[PET-OMat-S (machine-learned potential)] Ag₃SbO₄ in P4̄3n, uniaxial [110] strain of +2%: strain-induced change in total energy = 0.225 meV atom⁻¹, axial stress under uniaxial loading (tensile positive) = 0.376 GPa